DFT-PBE run on hexagonal Fe2AsBr in P-6m2, external pressure of 10 GPa finished: net spin moment = 1.0 μB/atom
DFT-PBEsol run on orthorhombic ZrMoP2 in Imm2 finished: average volume per atom = 16 Å³ per atom
DFT-r2SCAN run on trigonal K3NaCr2O8 (remark: doubtful: it includes the strain energy of another functional's geometry) finished: ΔH_f = -2.1 eV atom⁻¹
PET-MAD-S 1.6+D3(BJ) (machine-learned potential) run on KSbS2 in R-3m, on the lattice of KYS2 finished: VRH shear modulus G = 26.30 GPa, VRH-averaged elastic modulus E = 65.91 GPa, single-crystal elastic constant C11 = 83.20 GPa, single-crystal elastic constant C12 = 23.93 GPa, single-crystal elastic constant C13 = 29.43 GPa, single-crystal elastic constant C33 = 68.73 GPa
mBJ run on AlNbO4 in P-4m2, at 8 GPa (remark: doubtful) finished: harmonic average of the effective mass of holes over crystal directions = 1.197 m0
MACE-MPA-0 (machine-learned potential) run on CoAuTl3 in P3m1 finished: single-crystal elastic constant C44 = 11.98 GPa
DFT-PBE run on AuCuIn2 in P-3m1 (remark: without LO-TO splitting) finished: highest Γ-point phonon frequency = 190 1/cm
PBE+D3(BJ) run on monoclinic TaMoSe4 in Cm, biaxial ε_∥ = +1%, (100) plane finished: calculated band gap E_g = 0.0 eV